Simulation summary

Crystal & System & Theory & Remark & Result \\
\hline
otherwise clean Ge(001) surface in its 2×1 reconstruction under +1.5% in-plane strain & reaction Cl* + H* → HCl(g) (recombinative desorption) at neighbouring atoms of two dimers in one row (Ge-Cl and Ge-H), 2.64 nm² cell & rev-vdW-DF2//r2SCAN+rVV10 & not checked against measurements & overall reaction energy, products separated 1.48 eV; reaction energy to the adsorbed products, before desorption 1.16 eV; product desorption energy 0.32 eV \\
the reaction acac* + HCOOH* → Hacac* + HCOO* on Rh(111) & Hacac: acetylacetone (enol), acac: acetylacetonate & optB88-vdW//rev-vdW-DF2 & not checked against measurements & surface reaction energy ΔE, each adsorbate in its own cell -0.51 eV \\